rhombohedral ZnO (R3m), (11-20) slab, 6.4 Å slab | PET-MAD-S 1.6 (machine-learned potential) | surface energy: 1.16 J/m2
CoPt4Ni4 (I4/mmm), (100) surface, 7.9 Å film | PBEsol | surface energy: 2.50 J/m2
trigonal CsKCd2P2 (P-3m1), (11-20) slab, 6.6 Å slab | HSE06 | surface energy: 0.46 J/m2
PtZn3 (I4/mmm), (100) surface, 5.6 Å film | r2SCAN+SOC (remark: doubtful: it includes the strain energy of another functional's geometry) | surface energy: 1.49 J/m2
trigonal SrInAlGe2 (P3m1), (11-20) slab, 6.5 Å slab | optB88-vdW (remark: doubtful: it includes the strain energy of another functional's geometry) | surface energy: 0.73 J/m2
hexagonal InCuGa2O4 (P-6m2), (11-20) slab, 6.0 Å slab | PBEsol (remark: doubtful: the cells may differ in a second way, such as a distortion that only some of them made, so their differences needn't come from the stated change) | surface energy: 1.06 J/m2
rhombohedral KOsF6 (R-3), (11-20) slab, 7.5 Å slab | optPBE-vdW (remark: doubtful: it includes the strain energy of another functional's geometry) | surface energy: 0.22 J/m2
cubic TaTcIrAl (F-43m), (110) slab, 8.7 Å slab | HSE06 (remark: doubtful: it includes the strain energy of another functional's geometry) | surface energy: 3.15 J/m2
CuGaOS (P21/c), (001) surface, 14.7 Å film | PET-OMat-S (machine-learned potential) | surface energy: 0.55 J/m2
hexagonal YAuSi (P63mc), (11-20) slab, 4.3 Å slab | optB88-vdW | surface energy: 1.54 J/m2
orthorhombic BeHg2Te3 (Cmc21), (100) slab, 13.1 Å slab | MACE-MPA-0 (machine-learned potential) | surface energy: 0.08 J/m2
TlSe-type InGaSe2, (100) slab, 4.1 Å slab | r²SCAN | surface energy: 0.30 J/m2
tetragonal Ba4Mg3Ag (P4/mmm), (110) slab, 5.9 Å slab | PBEsol | surface energy: 0.44 J/m2
Ta5Pd (P4/mmm), (110) surface, 7.0 Å film | HISS (remark: doubtful: it includes the strain energy of another functional's geometry) | surface energy: 2.79 J/m2
HfGa2-type TiAl2, (001) slab, 6.0 Å slab | WC (remark: doubtful: it includes the strain energy of another functional's geometry) | surface energy: 1.74 J/m2
tetragonal Lu2Ni2In (P4/mbm), (100) slab, 7.2 Å slab | r²SCAN | surface energy: 1.54 J/m2